First-principles data

nickel iridium germanide (NiIrGe2) [P2_1/c] (biaxially strained by -0.75% in the (001) plane) was studied in PET-OMat-S (machine-learned potential), where its energy relative to the unstrained structure equals 1.113 meV atom⁻¹ and its average in-plane normal stress (+ tensile, − compressive) equals -1.650 GPa.

cesium scandium iodide (Cs2ScI5) [P4/mmm] ([001] axis strained uniaxially by -1.5%) was studied in r2SCAN, where its energy relative to the unstrained structure equals 1.183 meV atom⁻¹ and its uniaxial stress (tension positive) equals -0.483 GPa.